Simulation summary

According to DFT-r2SCAN, Co13Ir2 (P-1) has a states at the Fermi level of 0.71 per eV per atom.
At the DFT-r2SCAN level, O6Rb2TeTi (R3) shows a distance to the next valence band of 0.14 eV.
According to DFT-r2SCAN, NiPt3Sn intermetallic (Pnma) has a sizes of spin moments (with spin-orbit coupling, Ni) of 0.92 μB, a sizes of spin moments (with spin-orbit coupling, Pt) of 0.10 μB and a net spin moment (with spin-orbit coupling) of 1.14 μB per formula unit.
At the DFT-r2SCAN level, AsClNbO5Rb (P4/nmm) shows a distance to the next valence band of 0.00 eV.
According to DFT-r2SCAN, Pd8Al2Ge (C2/m) has an interband ε2 (0.5 eV) of 82, an interband ε2 (0.75 eV) of 49, an interband ε2 (1 eV) of 29, an interband ε2 (1.25 eV) of 23, an interband ε2 (1.5 eV) of 19 and an interband ε2 (2 eV) of 16.
At the DFT-r2SCAN level, Zr10MoBi5 intermetallic (I422) shows a states at Fermi level with spin-orbit coupling of 0.81 per eV per atom.
At the DFT-r2SCAN level, Sc2TaNbGe2 (P-4m2) shows an elastic constant (C11) of 161 GPa, an elastic constant (C12) of 144 GPa, an elastic constant (C13) of 66.2 GPa, an elastic constant (C33) of 238 GPa, an elastic constant (C44) of 66.4 GPa and an elastic constant (C66) of 121 GPa.
At the DFT-r2SCAN level, Zr13Zn2 (P-1) shows an elastic constant (C11) of 148 GPa, an elastic constant (C12) of 61.9 GPa, an elastic constant (C13) of 79.9 GPa, an elastic constant (C22) of 151 GPa, an elastic constant (C23) of 69.8 GPa and an elastic constant (C33) of 148 GPa.